Task: estimate the B3LYP-D4/C-PCM result for the third transition state in the aqueous cleavage of the Si-O bond of SiF3-OSi(OH)3 (a cluster model of SiO2) by H3PO4 (2 further explicit waters, etchant at 1 mol/L, associative path; at this point: 2 H transfers).
Answer: Si–O distance to the leaving group 1.844 Å and magnitude of the imaginary vibrational frequency 313 cm⁻¹

Q: What does B3LYP-D4/C-PCM give for the third transition state in the aqueous cleavage of the Si-O bond of Si(OSiH3)3-OH (a cluster model of SiO2) by water (helped by ethylenediamine) (3 further explicit waters, etchant at 1 mol/L, associative path; at this point: H transfer)?
A: The Si–O distance to the leaving group is 1.896 Å and the magnitude of the imaginary vibrational frequency is 329 cm⁻¹.